Calculations on AlBP2 (Pmc21) with SCAN (remark: doubtful: it includes the strain energy of another functional's geometry) yield a formation energy from the elements of -0.39 eV atom⁻¹. Calculations on GeHf₂N₄ (Pm, #6) with PET-OMAD-S (machine-learned potential) yield a formation energy from the elements of -1.06 eV atom⁻¹. With GGA-PBEsol, we obtain for Al₂NiTi₃Zr₂Hf (Amm2, #38) a formation energy from the elements of -0.28 eV atom⁻¹. Calculations on Zn₇MgCd₂Te₁₀ (Pm, #6) with SevenNet-l3i5 (machine-learned potential) yield a formation energy from the elements of -0.51 eV atom⁻¹. With PBE+D3(BJ), we obtain for SnPtS2Se2 (P2/m) a formation energy from the elements of -0.45 eV atom⁻¹. With LDA, we obtain for rhombohedral perovskite lanthanum gallate a formation energy from the elements of -2.98 eV atom⁻¹. With SevenNet-0+D3(BJ) (machine-learned potential), we obtain for Ge₂ZrTiO₈ (I4̄, #82) a formation energy from the elements of -2.46 eV atom⁻¹. With GGA-PBEsol, we obtain for HfTiSi4 (F222) a formation energy from the elements of -0.62 eV atom⁻¹. With GGA-PBE, we obtain for PbB₂C₂ (I4/mcm, #140) a formation energy from the elements of 0.35 eV atom⁻¹. Calculations on LuYSe₂F₂ (R3̄m, #166) with GGA-PBE yield a formation energy from the elements of -2.82 eV atom⁻¹. With PBE+D3(BJ), we obtain for MoSTe (Cm) a formation energy from the elements of -0.63 eV atom⁻¹. Calculations on AlWN₂ (P3m1, #156) with PET-OMat-S (machine-learned potential) yield a formation energy from the elements of -0.70 eV atom⁻¹. Calculations on PtNi₃Y₄Sb₄ (P4̄3m, #215) with r2SCAN+rVV10 yield a formation energy from the elements of -1.08 eV atom⁻¹. With SevenNet-l3i5 (machine-learned potential), we obtain for Sc3InAlN5 (Imm2) a formation energy from the elements of -1.28 eV atom⁻¹. Calculations on AgTe2Se (I4/mmm) with GGA-PBEsol yield a formation energy from the elements of -0.03 eV atom⁻¹. With GGA-PBEsol, we obtain for InCo₂Zr₂ (P4/mbm, #127) a formation energy from the elements of -0.40 eV atom⁻¹. Calculations on Mn₂PtNi (I4/mmm, #139) with r²SCAN (remark: not the ground state; doubtful: it includes the strain energy of another functional's geometry) yield a formation energy from the elements of -0.49 eV atom⁻¹. Calculations on Zn₃GaAl₂In₃O₁₂ (Cm, #8) with GGA-PBE yield a formation energy from the elements of -1.90 eV atom⁻¹. Calculations on a two-dimensional structure of Nb₂PdS₃Se₃ (Cm, #8) (1-layer slab) with PET-MAD-S 1.6 (machine-learned potential) (remark: doubtful: it includes the strain energy of another functional's geometry) yield a formation energy from the elements of -0.89 eV atom⁻¹. Calculations on Li3Cd (Fm-3m) with PET-OMAD-S (machine-learned potential) yield a formation energy from the elements of -0.18 eV atom⁻¹. With LDA, we obtain for CdCa₃Rb₄Cl₁₂ (Im3̄m, #229) a formation energy from the elements of -2.23 eV atom⁻¹. Calculations on NbTaC₂ (P6̄m2, #187) with GGA-PBE yield a formation energy from the elements of -0.48 eV atom⁻¹. Calculations on Ag₃PS₄ (silver thiophosphate) (Pmn2₁, #31) with GGA-PBE (remark: doubtful: it includes the strain energy of another functional's geometry) yield a formation energy from the elements of -0.17 eV atom⁻¹. With MACE-MPA-0 (machine-learned potential), we obtain for L12 Ir₃Ta (Pm3̄m, #221) a formation energy from the elements of -0.68 eV atom⁻¹. With PET-MAD-S 1.6 (machine-learned potential), we obtain for Cs₃KAg₂SbBi (Pm, #6) a formation energy from the elements of -0.46 eV atom⁻¹. Calculations on SnSiGe₂ (I4̄2d, #122) with LAK yield a formation energy from the elements of 0.07 eV atom⁻¹. Calculations on PtSSe (P2₁/m, #11) with GGA-PBE (remark: doubtful: it includes the strain energy of another functional's geometry) yield a formation energy from the elements of -0.36 eV atom⁻¹. Calculations on Mg₂Ba₄P₃Cl₃ (C2/m, #12) with GGA-PBEsol yield a formation energy from the elements of -1.36 eV atom⁻¹. Calculations on half-Heusler BiNiY with PW91 (remark: doubtful: it includes the strain energy of another functional's geometry) yield a formation energy from the elements of -0.72 eV atom⁻¹. Calculations on MoW₃Se₄TeS₃ (Pm, #6) with PET-OMat-S+D3(BJ) (machine-learned potential) yield a formation energy from the elements of -0.67 eV atom⁻¹. With r²SCAN, we obtain for WMoNa₄O₈ (F4̄3m, #216) a formation energy from the elements of -2.29 eV atom⁻¹. Calculations on a two-dimensional structure of SnPbO₂ (Pmma, #51) (1-layer slab) with MACE-MPA-0 (machine-learned potential) (remark: doubtful: it includes the strain energy of another functional's geometry) yield a formation energy from the elements of -1.33 eV atom⁻¹.